DFT results

1. MnPt2Al (#65): DFT (PBEsol) (remark: not the ground state; doubtful) magnetocrystalline anisotropy energy (positive for an easy axis) -0.008 meV/atom, magneto-crystalline anisotropy energy (MAE) per volume (positive values favour an easy axis) -0.088 MJ/m³
2. hcp Pd (P63/mmc): DFT (PBEsol) (remark: without LO-TO splitting) highest optical phonon frequency at Γ 224 cm^-1
3. V3Al (P63/mmc): MACE-MPA-0 (machine-learned potential) E_form -0.10 eV/atom
4. Cr2S3Se (#156): rev-vdW-DF2 average volume per atom 16.8 Å³ per atom